Be6PdPtTe8 in Pmm2 was studied in r²SCAN+rVV10, where its volumetric mass density equals 6.12 g/cc, its decomposition energy (negative if stable) equals 63 meV atom⁻¹ and its cohesive energy (E_coh) equals 3.77 eV atom⁻¹.
2H-LiNbS2 was studied in r²SCAN+rVV10, where its calculated E_gap equals 0.8 eV.
Nb5Te4 in I4/m was studied in r²SCAN, from the optical spectrum, where its free-carrier plasma frequency ωp equals 2.79 eV.
Within r2SCAN, BaCd2Sb2 in Pnma is found to have a volumetric mass density of 6.26 g/cc, a decomposition energy (negative if stable) of 26 meV atom⁻¹ and a cohesive energy (E_coh) of 2.53 eV atom⁻¹.
Within LDA, Ba2Y2Sc2HfRu2As2O8 in I4/mmm is found to have a shear modulus μ of 89 GPa and a modulus of elasticity in tension of 227 GPa.
BiSbS3 in R3m was studied in r2SCAN, where its shear modulus μ equals 15 GPa and its modulus of elasticity in tension equals 37 GPa.
Sr2AlRhO6 in Fm-3m was studied in r²SCAN, from the optical spectrum, where its free-carrier plasma frequency ωp equals 2.13 eV.
Ti2Cu2B3 in Cmcm was studied in r²SCAN, at 300 K with vibrations, where its V(300 K) from r2SCAN with phonon contributions equals 10.09 Å³ per atom.
Cd2GeSiAs4 in I-4 was studied in r²SCAN+rVV10, where its magnetic moment per atom equals 0.0 μ_B/atom.
NdWN3 in Pna2_1 was studied in HSEsol (remark: 4f levels left out), where its calculated E_gap equals 1.7 eV.
Within r2SCAN, CdIn2SnP4 in I-42m is found to have an enthalpy of formation of -0.3 eV atom⁻¹.
Within r2SCAN, TaMoNiB2(013) surface in Imm2 (spin-paired calculation) is found to have a surface energy γ of 3.5 J/m².
Within r2SCAN, ordered In0.8Ga0.2N in Cmc2_1 is found to have a magnetic moment per atom of 0.0 μ_B/atom.
GaSiAs(100) surface in P2_12_12_1 was studied in r2SCAN, where its surface energy γ equals 0.7 J/m².
Within r²SCAN+U, NiCr2O7 in P-1 is found to have a volumetric mass density of 2.78 g/cc and a decomposition energy (negative if stable) of 32 meV atom⁻¹.
Within r2SCAN, SrHg3Ti4O12(11-20) surface in R-3 is found to have a surface energy γ of 1.1 J/m².
BaCa2Bi3 in Cmcm was studied in r2SCAN, where its principal component of the electric field gradient at the bismuth nucleus equals 105.57 10²¹ V/m², its EFG asymmetry parameter η at Bi equals 0.11 and its max ν_NQR(²⁰⁹Bi) equals 179.4 MHz.
Within HSE06, CdIn2GeP4 in I-42m is found to have a calculated E_gap of 1.5 eV.
Within phonons alone in PBEsol, with the spins held in order, at 300 K, FeCoNi2 in Cmcm is found to have a mean free path of conduction electrons at 300 K limited by lattice vibrations alone of 59.2 nm and a phonon-limited electrical resistivity at 300 K of 2.69 μΩ cm.
Fe6Co in R-3m was studied in r2SCAN, where its shear modulus μ equals 67 GPa and its modulus of elasticity in tension equals 180 GPa.
Within r2SCAN, Co4Ge3Sb6Se3(11-20) surface in R-3 (spin-paired calculation) (remark: may be polar) is found to have a surface energy γ of 1.0 J/m².
InAl4N5 in I-4 was studied in r²SCAN+rVV10, at 300 K with vibrations, where its V(300 K) from r2SCAN with phonon contributions equals 11.34 Å³ per atom.
Within r2SCAN, KNa2PO4 in Pna2_1 is found to have a bulk modulus K of 46 GPa.
Within r2SCAN, La4O4Se2S in Amm2 is found to have a calculated E_gap of 2.0 eV.